DFT results

Q: What does PBE0-D3(BJ) on r2SCAN+rVV10 geometries give for the reaction B-O + NH3 → B-NH2 + H-O of one molecule with one B-O bond in borophosphosilicate glass with three B and two P to 14 Si (modelled as Si28B6P4O75) (at one 1.37 Å bond picked as typical, with the attacked B bonded to 3 O, and the leaving O to 1 B and 1 Si at an angle of 138° to the bond) (remark: the same calculation in r2SCAN+rVV10 missed its lab check on reaction energies; the glass is a bond-switching model)?
A: The reaction energy relative to the gas-phase molecule and the pristine glass (negative = exothermic) is 0.27 eV.

Task: estimate the transition-state theory on r2SCAN+rVV10 result for the reaction OH* + AcOH → OAc* + H2O (AcOH = acetic acid) on Cu2O(100) with 5.6 bridging OH per nm² (a model of copper's native oxide) (1.43 nm² cell, gas at 10 Pa) (remark: this method missed its lab check on sticking probabilities).
Answer: log10(net TOF / s⁻¹) at 150 °C, without competing reactions 4.3, log10(net TOF / s⁻¹) at 250 °C, without competing reactions 3.6, log10(net TOF / s⁻¹) at 350 °C, without competing reactions 3.0 and log10(net TOF / s⁻¹) at 450 °C, without competing reactions 2.5

Q: What does r2SCAN+rVV10 give for lutetium and niobium co-doped ZrO₂, monoclinic P21/c polymorph, 3.12% and 3.12% of cation sites respectively (stress-free, one quasi-random Zr30LuNbO64 cell)?
A: The β angle is 99.1 ° and the volume per cation site is 35.00 Å3.

Task: estimate the harmonic transition-state theory on optB88-vdW//rev-vdW-DF2 result for the reaction cyclo[C(CH3)CH2CHCHCHCH]* → PhMe* + H* on Mo(110) (remark: the same calculation in rev-vdW-DF2 missed its lab check on barriers).
Answer: 200 °C forward rate constant, log10(k/s⁻¹) 12.8, 300 °C forward rate constant, log10(k/s⁻¹) 12.8, 400 °C forward rate constant, log10(k/s⁻¹) 12.9 and log10(k_rev/s⁻¹) at 300 °C, per site at unit coverages 3.8